- KNa₂CrO₄ (I4̄2m): HISS net spin moment 0.12 Bohr magnetons per atom
- ZrRuFeSn (F-43m), (110) surface, 11.1 Å film: PBEsol surface energy σ 2.06 J/m^2
- Mg₃Gd (Fm3̄m): PBEsol (remark: not the ground state) a-axis lattice constant 7.279 Å, density 3.964 g/cm^3, mean distance to the closest neighbouring atom 3.152 Å, closest atom–atom distance 3.152 Å [measured: a = 7.326 Å (BiF3 type)]
- ZrTiSe₂Te₂ (Pm): HISS computed energy band gap 0.00 eV
- Cu₂CdSnS₃Se (Cm), bismuth at the tin position (BiSn), 1 in 4: r2SCAN+D3(BJ) (remark: doubtful: the moment doesn't fit the electron count, so bands are partly filled on this k-mesh) total magnetic moment per cell 0.773 μB, largest local spin magnetic moment μ_spin 0.088 μB
- SrMgZn₂Ge₂, thin (112̄0)-oriented layer, about 9 Å thick (on the ordered crystal's own axes), with Cd for the outermost Zn: PBEsol mean distance to the closest neighbouring atom 2.673 Å, separation of the outermost nuclei along the surface normal 6.823 Å, shortest interatomic distance between a substituted site and the remainder of the film 2.631 Å
- BaPdCuGa₂ (P4/nmm), (110) facet, 8.7 Å film: LDA D(E) averaged from about 0.2 eV below to about 0.2 eV above EF 0.545 states/eV per atom
- TaNb2Mo5 (I4/mmm), (100) surface, 4.5 Å film: HSE12s (remark: doubtful) D(E) averaged from about 0.2 eV below to about 0.2 eV above EF 1.086 states/eV per atom